Calculated properties

With PBE, we obtain for the (11-20) surface of Mg2SSe (P3m1) (8.3 Å film) an ionization potential of 6.37 eV.
Measurements on the (110) surface of GaAs (F-43m) find an ionisation energy of 5.49 eV ((110) face, photothreshold). Calculations on the (110) surface of zinc-blende GaAs (F-43m) (6.1 Å film) with LDA yield an ionization potential of 5.09 eV.
With HSEsol, we obtain for the (001) surface of Cu2GaAlO4 (Pnnm) (5.8 Å film) an ionization potential of 5.80 eV.
Calculations on orthorhombic SnSi$_2$Ge$_3$ (100) (Pmn2$_1$) (H-passivated thin film, t = 6.1 Å) with HSE06 yield an ionization potential of 5.09 eV.
With HSE06@PBE, we obtain for a (010) surface slab of InGaAlAs$_3$ (~10 Å slab cut parallel to the {100} planes of the tetragonal parent structure) an ionization potential of 5.33 eV.
Calculations on rhombohedral CdPbSSe (11-20) (R3m) (8.2 Å thick film) with HSE06@PBE yield an ionization potential of 5.28 eV.
Calculations on a (010) surface slab of zirconium dioxide (~8 Å thick, outermost Zr replaced by Sn) with TPSS yield an ionization potential of 5.86 eV.
When SnO (P4/nmm) is measured, the ionisation energy is 4.65 eV (film, p-type, measured in air, photoelectron spectroscopy in air). Calculations on a nanosheet of alpha-stannous oxide (P4/nmm) (2L) with LDA yield an ionization potential of 4.63 eV.